First-principles data

Cs4AuI7 (C2/m) by r2SCAN+rVV10 -> mean Bader basin volume V_Bader of Cs 41.0 Å³, mean Bader basin volume V_Bader of Au 31.2 Å³, mean Bader basin volume V_Bader of I 54.0 Å³
LaH(CN2) (P21/m) by r²SCAN -> mean Bader basin volume V_Bader of La 19.0 Å³, mean Bader basin volume V_Bader of C 6.3 Å³, mean Bader basin volume V_Bader of N 16.0 Å³, mean Bader basin volume V_Bader of H 8.2 Å³